The reaction AlMe2(OiPr) → AlMe(OiPr)* + Me* (dissociative adsorption) on adsorbate-free Si(100) reconstructed p(2×2) with buckled dimers (surface cell area 1.18 nm²) was studied in HSE06-D3(BJ)//r2SCAN+rVV10 (remark: not checked against measurements), where its adsorption energy before reaction, E(adsorbed) − E(separated) equals -2.98 eV, its reaction energy relative to the separated reactants equals -3.62 eV and its energy change from the separated reactants to the product, at the best site located equals -3.70 eV.
Within HSE06-D3(BJ)//r2SCAN+rVV10 with a CCSD(T) cluster correction, the etch step (*O)2SiF2 + H(g) → (*O)SiF2• + *OH (H• breaking the Si-O back bond, from the O side; once the site has reacted with 1 HF) on SiO$_{2}$ (amorphous, OH surface density 4.1/nm²) (starting coordination of one Si at the site: 2 F at 1.57, 1.58 Å + 2 O at 1.60, 1.61 Å, scissile bond 1.61 Å, A$_{cell}$ = 1.45 nm²) (remark: not checked against measurements; one patch of a glass that a learned potential made; one site of one small amorphous model; the surface is metastable, as it has a lower form) is found to have an E$_{ads}$ = E(surface + reactant) − E(surface) − E(reactant) of 0.00 eV and a reaction energy from separated reactants to product of 0.63 eV.